Simulation summary

Crystal; Symmetry; Case; Theory; Result
InO3Ta; C2/m; -; PBEsol; mean electron effective mass 0.59 electron masses
titanium trisulfide (TiS3); -; point defect S_Ti^0 in a sheet, 32-atom cell; HSE06; "theoretical widest gap near the Fermi level 0.527 eV; theoretical gap between filled and empty levels 0.527 eV"